Simulation summary

Ga₄PAsSb₂ (P3m1)
functional: PET-OMat-S (machine-learned potential)
remark: without LO-TO splitting
maximum zone-center phonon frequency (no LO-TO splitting): 326 cm⁻¹

ZrTa₂TiB₄ (Pmm2)
functional: PET-MAD-S 1.6 (machine-learned potential)
remark: without LO-TO splitting
maximum zone-center phonon frequency (no LO-TO splitting): 712 cm⁻¹

SrNiSeO₆ (P312), under 2 GPa pressure
functional: DFT (r2SCAN)
remark: without LO-TO splitting
maximum zone-center phonon frequency (no LO-TO splitting): 733 cm⁻¹

K₂NaLiTeSe (I2₁2₁2₁)
functional: DFT (r2SCAN)
remark: without LO-TO splitting
maximum zone-center phonon frequency (no LO-TO splitting): 290 cm⁻¹

Sr2MgSb2 (Cmc21), -2.4% uniaxial strain along [001], other dimensions held
functional: hybrid DFT (HSE06)
remark: without LO-TO splitting
maximum zone-center phonon frequency (no LO-TO splitting): 257 cm⁻¹

Ni3Sn (P63/mmc), -0.8% biaxial strain in the (0001) plane
functional: PET-OMAD-S (machine-learned potential)
remark: without LO-TO splitting
maximum zone-center phonon frequency (no LO-TO splitting): 275 cm⁻¹

CoNiZnGa (I-4m2)
functional: hybrid DFT (HSE06)
remark: without LO-TO splitting
maximum zone-center phonon frequency (no LO-TO splitting): 242 cm⁻¹

CuGeF₆ (P1̄), -1.5% (001) biaxial strain
functional: DFT (r2SCAN)
remark: without LO-TO splitting
maximum zone-center phonon frequency (no LO-TO splitting): 658 cm⁻¹